DFT results

1. spinel Cu2GeO4: r²SCAN+U density 5.88 g/cm^3, formation energy with respect to competing phases 16 meV atom⁻¹
2. Cu2C (#58): DFT-r2SCAN calculated Eg 0.00 eV
3. Ag22Cd17S8 (#115): r²SCAN+rVV10 density 7.83 g/cm^3, formation energy with respect to competing phases 30 meV atom⁻¹, atomisation energy per atom 2.77 eV per atom, N(EF) 0.19 per eV per atom
4. K7Ti7SbTe13 (#1): DFT-r2SCAN (remark: the magnetic order is undecided) net spin moment 0.21 μB/atom
5. KTlHfTiTe4 (P2/m), (111) surface: DFT-r2SCAN surface energy σ 0.23 J/m²
6. MgB4O7 (#178): DFT-HSE06 calculated minimum direct band gap 9.22 eV
7. ScGa3O6 (#33): DFT-r2SCAN volume 10.7 Å^3/atom
8. Tl2O(O2) (C2/m): DFT-r2SCAN maximum local moment m_max 0.56 μ_B, saturation magnetisation μ_0M_s 0.00 T, ferromagnetic stabilization energy relative to the lowest competing magnetic order -2.8 meV per magnetic atom
9. Fe8Ti3O18 (#12): r²SCAN+U volume 12.4 Å^3/atom
10. Cu3Te4Cl4 (#64): optB86b-vdW formation energy from the elements -0.36 eV per atom
11. FeNb5O14 (P-1): DFT-r2SCAN net spin moment 0.00 μB/atom
12. CdFe4V2O12 (#64): r²SCAN+U B0 141 GPa